Calculated properties

| compound | symmetry | case | functional | remark | result | measured |
|---|---|---|---|---|---|---|
| CuPt-ordered Ga0.5Al0.5As | - | Si incorporated on the Ga sublattice, substitution level 1/7 | PBE | - | a-axis lattice constant 4.061 Å; lattice parameter c 19.90 Å; average nearest-neighbor distance at the 4-coordinate dopant site 2.432 Å; relative change in volume per atom 0.207 % | - |
| triclinic Sr5Sb3O12 | P-1 | - | PBE | - | a-axis lattice constant 5.896 Å; b-axis lattice constant 5.987 Å; lattice parameter c 8.392 Å; ρ 5.579 g cm⁻³; avg. NN distance r_NN 2.147 Å; mean separation ⟨d⟩ between antimony and its 6 closest neighbors 2.092 Å | - |
| hexagonal NbWSe2Te2 | P-6m2 | - | rev-vdW-DF2 | - | a-axis lattice constant 3.494 Å; lattice parameter c 13.32 Å | - |
| trigonal Ga4TeSeS2 | P3m1 | - | PBE+D3(BJ) | - | a-axis lattice constant 3.779 Å; lattice parameter c 15.73 Å | - |
| tetragonal WO3 | P4/ncc | vanadium incorporated on the W sublattice, 25% V doping | PBE | - | a-axis lattice constant 5.265 Å; lattice parameter c 8.030 Å; average nearest-neighbor distance at the 5-coordinate dopant site 1.821 Å | - |
| orthorhombic PdNiZn2 | Pmmm | - | PBE | - | a-axis lattice constant 2.838 Å; b-axis lattice constant 3.301 Å; lattice parameter c 5.670 Å | - |
| ReRu | R-3m | - | PBEsol | - | a-axis lattice constant 2.705 Å; lattice parameter c 13.25 Å; ρ 17.04 g cm⁻³; avg. NN distance r_NN 2.704 Å; minimum atomic pair distance r_min 2.704 Å | - |
| monoclinic GeSi5 | C2/m | As incorporated on the Si sublattice (site 4 of 5), 3.33% As doping | PBEsol | - | a-axis lattice constant 14.33 Å; b-axis lattice constant 3.873 Å; lattice parameter c 9.225 Å; average nearest-neighbor distance at the 4-coordinate dopant site 2.442 Å; relative change in volume per atom 0.167 % | - |
| stannite-type Cu2FeGeS4 | - | - | PBE | not the ground state | a-axis lattice constant 5.332 Å; lattice parameter c 10.57 Å | a = 5.325 Å (tetragonal) |
| orthorhombic ordered Ge0.5Si0.5O2 | Cmmm | Ga incorporated on the Si sublattice, substitution level 1/4 | PBE | - | a-axis lattice constant 6.230 Å; b-axis lattice constant 6.231 Å; lattice parameter c 2.842 Å; average nearest-neighbor distance at the 6-coordinate dopant site 1.960 Å; relative change in volume per atom 3.687 % | - |
| Sr2ZrTiO6 | I4/m | - | PBE | - | a-axis lattice constant 5.681 Å; lattice parameter c 8.154 Å; ρ 5.178 g cm⁻³; avg. NN distance r_NN 2.122 Å; minimum atomic pair distance r_min 1.980 Å | - |
| cubic BaMg2Tl | Fm-3m | Hg incorporated on the Tl sublattice, substitution level 1/8 | r2SCAN | - | a-axis lattice constant 7.693 Å; average nearest-neighbor distance at the 8-coordinate dopant site 3.229 Å; relative change in volume per atom -0.808 % | - |
| Y2C2IBr | - | Te substituting for Br in a sheet, 1 in 4 | PBE | - | a-axis lattice constant 3.888 Å; b-axis lattice constant 7.179 Å; thickness excluding van der Waals radii 6.995 Å; average nearest-neighbor distance at the 3-coordinate dopant site 3.015 Å; relative variation of the area per atom 0.970 % | - |
| Pb4CdS4Se | Cm | P substituting for S (site 3 of 4), 12.5% P | PBEsol | - | a-axis lattice constant 13.72 Å; b-axis lattice constant 4.108 Å; lattice parameter c 10.08 Å; average nearest-neighbor distance at the 6-coordinate dopant site 2.831 Å; relative change in volume per atom -0.954 % | - |
| cubic Mo6InAs | Pm-3 | Si incorporated on the In sublattice, substitution level 1/4 | PBEsol | - | a-axis lattice constant 4.958 Å; average nearest-neighbor distance at the 12-coordinate dopant site 2.715 Å; relative change in volume per atom -1.499 % | - |
| B2 FeCo | - | Ni incorporated on the Fe sublattice, substitution level 1/16 | PBEsol | - | a-axis lattice constant 2.795 Å; average nearest-neighbor distance at the 8-coordinate dopant site 2.461 Å; relative change in volume per atom -0.377 % | - |